Simulation summary

We ran B3LYP-D4/C-PCM with no outer waters on the [Ru(C2H3N3)2(H2O)4]³⁺ complex in water (octahedral, doublet, ligand bound by 2 ring N, protonated at ring N ×2; ligand, in any protonation state: 1,2,4-triazole) and found that its highest normal-mode frequency (harmonic) is 3788 cm-1.

When the aqueous [SnF3(OH)2(H2O)]⁻ ion (singlet octahedral complex) is calculated with B3LYP-D4/C-PCM with no outer waters, the highest normal-mode frequency (harmonic) is 3802 cm-1.

We ran B3LYP-D4/C-PCM with no outer waters on the uncharged aqueous species [MoOCl2(H2O)3] (geometry: distorted octahedral, multiplicity: 1) and found that its highest normal-mode frequency (harmonic) is 3829 cm-1.

When the uncharged aqueous species [Co(C2H6O7P2)(H2O)4] (octahedral, quartet, ligand bound by 2 phosphoryl O, protonated at alcohol O and phosphoryl O ×2; ligand, in any protonation state: 1-hydroxyethane-1,1-diphosphonate) is calculated with B3LYP-D4/C-PCM with no outer waters, the highest normal-mode frequency (harmonic) is 3829 cm-1.

When [La(C4H4O6)(H2O)7]⁺ in aqueous solution (capped square antiprismatic, singlet, ligand bound by 2 carboxyl O, protonated at alcohol O ×2; ligand, in any protonation state: L-tartrate) is calculated with B3LYP-D4/C-PCM with no outer waters, the highest normal-mode frequency (harmonic) is 3841 cm-1.

We ran B3LYP-D4/C-PCM with no outer waters on [CeF2(H2O)6]⁺ in aqueous solution (dodecahedral, doublet) and found that its highest normal-mode frequency (harmonic) is 3844 cm-1.

We ran B3LYP-D4/C-PCM with no outer waters on [La(OH)2(H2O)5]⁺ in aqueous solution (distorted pentagonal bipyramidal, singlet) and found that its highest normal-mode frequency (harmonic) is 3873 cm-1.

When aqueous [FeCl(H2O)5]²⁺ (octahedral, sextet) is calculated with B3LYP-D4/C-PCM with no outer waters, the highest normal-mode frequency (harmonic) is 3800 cm-1.

When [Ni(C2F3O2)(H2O)5]⁺ in aqueous solution (octahedral, triplet, ligand bound by 1 carboxyl O; ligand, in any protonation state: trifluoroacetate) is calculated with B3LYP-D4/C-PCM with no outer waters, the highest normal-mode frequency (harmonic) is 3822 cm-1.

We ran B3LYP-D4/C-PCM with no outer waters on the uncharged aqueous species [Ge(C6H4O2)(OH)2(H2O)] (trigonal bipyramidal, singlet, ligand bound by 2 phenolic O; ligand, in any protonation state: catecholate) and found that its highest normal-mode frequency (harmonic) is 3791 cm-1.

When aqueous [Sb(OH)3] (trigonal pyramidal, singlet) is calculated with B3LYP-D4/C-PCM with no outer waters, the highest normal-mode frequency (harmonic) is 3773 cm-1.

When the uncharged aqueous species [Fe(C2H6O7P2)(OH)(H2O)3] (octahedral, sextet, ligand bound by 2 phosphoryl O, protonated at alcohol O and phosphoryl O ×2; ligand, in any protonation state: 1-hydroxyethane-1,1-diphosphonate) is calculated with B3LYP-D4/C-PCM with no outer waters, the highest normal-mode frequency (harmonic) is 3822 cm-1.

When the uncharged aqueous species [Ba(C2H6O7P2)(H2O)6] (distorted capped square antiprismatic, singlet, ligand bound by 1 alcohol OH and 2 phosphoryl O, protonated at coordinated alcohol O and phosphoryl O ×2; ligand, in any protonation state: 1-hydroxyethane-1,1-diphosphonate) is calculated with B3LYP-D4/C-PCM with no outer waters, the highest normal-mode frequency (harmonic) is 3851 cm-1.

We ran B3LYP-D4/C-PCM with no outer waters on the aqueous [RuF(OH)4(H2O)]⁻ ion (oct., spin mult. 3) and found that its highest normal-mode frequency (harmonic) is 3803 cm-1.

When aqueous-phase [Ce(C5H7O2)(H2O)7]2+ (tricapped trigonal prismatic, doublet, ligand bound by 2 carbonyl O; ligand, in any protonation state: acetylacetonate) is calculated with B3LYP-D4/C-PCM with no outer waters, the highest normal-mode frequency (harmonic) is 3842 cm-1.

When [Cu(N2H4)(H2O)2]⁺ in aqueous solution (T-shaped, singlet, ligand bound by 1 amine N; ligand, in any protonation state: hydrazine) is calculated with B3LYP-D4/C-PCM with no outer waters, the highest normal-mode frequency (harmonic) is 3814 cm-1.

We ran B3LYP-D4/C-PCM with no outer waters on [Co(C5H10NO2S)(H2O)3]⁺ in aqueous solution (octahedral, quartet, ligand bound by 1 amine N, 1 carboxyl O and 1 thioether S; ligand, in any protonation state: L-methioninate) and found that its highest normal-mode frequency (harmonic) is 3833 cm-1.

We ran B3LYP-D4/C-PCM with no outer waters on [MoO2(C2O4)2]²⁻(aq) (distorted octahedral, singlet, ligand bound by 4 carboxyl O; ligand, in any protonation state: oxalate) and found that its highest normal-mode frequency (harmonic) is 1752 cm-1.

When aqueous C4H5NO2 (singlet, protonated at amide N; ligand, in any protonation state: succinimidate) is calculated with B3LYP-D4/C-PCM with no outer waters, the highest normal-mode frequency (harmonic) is 3556 cm-1.

When aqueous [WO2(C3H2O4)(OH)(H2O)]⁻ (distorted octahedral, singlet, ligand bound by 2 carboxyl O; ligand, in any protonation state: malonate) is calculated with B3LYP-D4/C-PCM with no outer waters, the highest normal-mode frequency (harmonic) is 3821 cm-1.

When [Pb(NH3)(OH)(H2O)2]⁺ in aqueous solution (distorted seesaw, singlet) is calculated with B3LYP-D4/C-PCM with no outer waters, the highest normal-mode frequency (harmonic) is 3833 cm-1.

We ran B3LYP-D4/C-PCM with no outer waters on [MnF(H2O)5]⁺ in aqueous solution (octahedral coordination, spin sextet) and found that its highest normal-mode frequency (harmonic) is 3834 cm-1.

When the aqueous [WO2(C2H3O2)(OH)2(H2O)]⁻ ion (distorted octahedral, singlet, ligand bound by 1 carboxyl O; ligand, in any protonation state: acetate) is calculated with B3LYP-D4/C-PCM with no outer waters, the highest normal-mode frequency (harmonic) is 3798 cm-1.

When the aqueous [Co(C2H5O7P2)(H2O)4]⁻ ion (octahedral, quartet, ligand bound by 2 phosphoryl O, protonated at alcohol O and phosphoryl O; ligand, in any protonation state: 1-hydroxyethane-1,1-diphosphonate) is calculated with B3LYP-D4/C-PCM with no outer waters, the highest normal-mode frequency (harmonic) is 3828 cm-1.

We ran B3LYP-D4/C-PCM with no outer waters on the uncharged aqueous species [Hf(HO2)2(OH)2(H2O)2] (distorted pentagonal bipyramidal, singlet, ligand bound by 2 O and 1 OH, protonated at O and coordinated O; ligand, in any protonation state: peroxide) and found that its highest normal-mode frequency (harmonic) is 3843 cm-1.

When aqueous [Pd(C3H4N2)(OH)(H2O)2]⁺ (square planar, singlet, ligand bound by 1 ring N, protonated at ring N; ligand, in any protonation state: pyrazole) is calculated with B3LYP-D4/C-PCM with no outer waters, the highest normal-mode frequency (harmonic) is 3795 cm-1.

When aqueous [Bi(C2H6O7P2)(H2O)6]⁺ (dodecahedral, singlet, ligand bound by 2 phosphoryl O, protonated at alcohol O and phosphoryl O ×2; ligand, in any protonation state: 1-hydroxyethane-1,1-diphosphonate) is calculated with B3LYP-D4/C-PCM with no outer waters, the highest normal-mode frequency (harmonic) is 3831 cm-1.

When aqueous [Fe(C2H3O2)2(H2O)4]⁺ (octahedral, sextet, ligand bound by 2 carboxyl O; ligand, in any protonation state: acetate) is calculated with B3LYP-D4/C-PCM with no outer waters, the highest normal-mode frequency (harmonic) is 3804 cm-1.

We ran B3LYP-D4/C-PCM with no outer waters on the uncharged aqueous species [ZnCl2(H2O)2] (tetrahedral geometry, singlet state) and found that its highest normal-mode frequency (harmonic) is 3809 cm-1.

We ran B3LYP-D4/C-PCM with no outer waters on NH3(aq) (singlet) and found that its highest normal-mode frequency (harmonic) is 3576 cm-1.

We ran B3LYP-D4/C-PCM with no outer waters on [Ge(C2O4)(OH)4]²⁻(aq) (octahedral, singlet, ligand bound by 2 carboxyl O; ligand, in any protonation state: oxalate) and found that its highest normal-mode frequency (harmonic) is 3808 cm-1.

When the [IrCl(H2O)5]³⁺ complex in water (octahedral, one unpaired electron) is calculated with B3LYP-D4/C-PCM with no outer waters, the highest normal-mode frequency (harmonic) is 3730 cm-1.